Calculated properties

HfGeO4 (I41/amd) was studied in PBEsol, where its effective mass of electrons equals 0.45 m_e.

Within rev-vdW-DF2, a slab model of the (110) surface of Ba3Pd2Ge4 (about 8 Å thick (on the ordered crystal's own axes), with Pt for the outermost Pd) is found to have a mean density of states in a window of roughly ±0.2 eV centred on EF of 0.633 states/eV per atom.

Within PBEsol, a neutral B vacancy (3-fold site) in TiCo2B4 (Immm) (35-atom cell, from the pure elements) is found to have a defect formation enthalpy ΔHf of 2.50 eV.

Bi substituting for Zr in ZrTiTe4 (P2/m) (1 in 4) was studied in optB88-vdW, where its mean density of states in a window of roughly ±0.4 eV centred on EF equals 0.386 states/eV per atom.

Sb4As2S3Se6 (P-1) was studied in r²SCAN+D3(BJ), where its strong-absorption onset (α = 10 μm⁻¹) equals 1.298 eV, its optical reflectivity at a wavelength of 589 nm equals 53.22 %, its refractive index n (λ = 589 nm) equals 4.929, its 589 nm extinction coefficient equals 2.645, its refractive index n (λ = 193 nm) equals 1.028 and its 193 nm extinction coefficient equals 1.667.

The (10-11) surface plane of trigonal Ba2Sr7 (P-3m1) (10.5 Å film) was studied in r2SCAN, where its mean nearest-neighbor separation equals 4.105 Å, its extent of the slab's atomic coordinates along the surface normal equals 10.07 Å and its shortest interatomic distance d_min equals 3.985 Å.

Within PBEsol, phosphorus replacing oxygen (P_O) (site 1 of 3) in n = 2 Ruddlesden–Popper Sr3Ti2O7 (1 in 28) is found to have a calculated HOMO-LUMO gap of 0.382 eV.

Mercury replacing indium (Hg_In) (6-fold site) in rhombohedral MgSnIn4S8 (R3m) (1 in 8) was studied in N12 (remark: doubtful: it includes the strain energy of another functional's geometry), where its energy of substitution equals 1.02 eV.

A neutral indium vacancy (V_In) in tetragonal In2AsBi (P-4m2) (32-atom cell) was studied in rSCAN, where its calculated HOMO-LUMO gap equals 0.000 eV.

Within HSE06, a neutral aluminum vacancy (V_Al) (site 3 of 3) in a sheet of GaAl3N3Sb (32-atom cell) is found to have a mean density of states in a window of roughly ±0.4 eV centred on EF of 0.189 states/eV per atom.

Within HSE06+D3, rhombohedral ordered SnCd0.25Hg0.75Se2 (R3m) is found to have a volume of 30.8 Å3/atom.

Within LDA, the (11-20) surface plane of rhombohedral ordered Cd0.2Zn0.8Se0.4Te0.6 (R3m) (4.2 Å film) is found to have an electron affinity χ of 3.36 eV.

Within HSE06, orthorhombic Co6CuAg (Pmm2) (remark: doubtful: the cell isn't fully relaxed) is found to have a mean density of states in a window of roughly ±0.4 eV centred on EF of 0.375 states/eV per atom, a spin polarization near EF of -31.73 %, a max. atomic spin moment ms of 2.159 μ_B and a mixing enthalpy with respect to Pmmn Co3Ag and Pmmn Co3Cu of 44.50 meV per atom.

A neutral In vacancy (site 3 of 3) in Mg4AgIn5 (P4/mmm) (40-atom cell, from the pure elements) was studied in r2SCAN, where its defect formation enthalpy ΔHf equals 1.04 eV.

hexagonal FePt2 (P-62m) was studied in r²SCAN+rVV10 (remark: doubtful: it includes the strain energy of another functional's geometry), where its E_form equals -0.27 eV/atom.

Within EAM (force field), trigonal Co7PdNi2 (P3m1) is found to have a compression modulus of 178 GPa.

hexagonal La6GaSn2 (P-62m) was studied in AM05 (remark: doubtful: it includes the strain energy of another functional's geometry), where its E_form equals -0.52 eV/atom.

Within HSE06, the (100) surface plane of orthorhombic Al2O3 (Cmc2_1) (19.4 Å film) is found to have a VBM depth below vacuum of 9.79 eV.

monoclinic ordered MoTa0.5Nb0.5As3 (Cm) was studied in PBEsol, where its volume equals 17.8 Å3/atom.

Within r2SCAN, bismuth replacing cadmium (Bi_Cd) in cinnabar-type CdTe (1 in 12) (remark: doubtful: the cell's symmetry or starting geometry may have kept it from a lower structure) is found to have a relative change in mean atomic volume of -8.840 %.

Within HSE06, a neutral antimony vacancy (V_Sb) in orthorhombic K2AuSb (Cmcm) (32-atom cell, from the pure elements) (remark: doubtful: it includes the strain energy of another functional's geometry) is found to have a defect formation enthalpy ΔHf of 3.01 eV.

Zirconium replacing lanthanum (Zr_La) (next to 4 Al and 4 Mg) in trigonal MgLa3Al2 (P-3m1) (1 in 18) was studied in r2SCAN, where its mean density of states in a window of roughly ±0.4 eV centred on EF equals 0.656 states/eV per atom.

A neutral selenium-on-sulfur antisite defect (Se_S) (site 3 of 3) in orthorhombic MoVS3Se (Pmm2) (24-atom cell) was studied in r2SCAN, where its mean density of states in a window of roughly ±0.4 eV centred on EF equals 0.501 states/eV per atom.

Within HSE06, monoclinic K2SrZn2Se4 (C2/m) is found to have a calculated energy gap of 2.55 eV.